r2SCAN+rVV10 predicts that a neutral S monovacancy (VS) (site 3 of 4) in WMo3S8 (#44) (24-atom supercell, elemental reference states) (remark: doubtful: it includes the strain energy of another functional's geometry) has a formation energy E_f of 3.41 eV.